Calculated properties

LAK on r²SCAN geometries predicts that an O atom (bonded to 1 In, 1 Ga and 2 Zn at 1.85 to 2.42 Å) in low-density non-crystalline InGaZnO$_4$ (mass density 4.75 g/cm³) (quenched, defect-free, sample ID 6) (remark: such values missed their lab check; a learned potential made the glass) has a quadrupole coupling C_Q of ¹⁷O of 2.29 MHz.